When an O atom (neighbours Ga at 1.94 Å (which has 5 O), Zn at 1.97 Å (4 O), Zn at 2.09 Å (4 O), In at 2.16 Å (5 O)) in amorphous InGaZnO4 of low density (5.24 g/cm³) (defect-free, quenched sample 1) is calculated with HSE06 ΔSCF on r2SCAN geometries (remark: not checked against measurements; a learned potential made the glass), the O 1s binding energy relative to the average for oxygen in the defect-free film is 0.32 eV.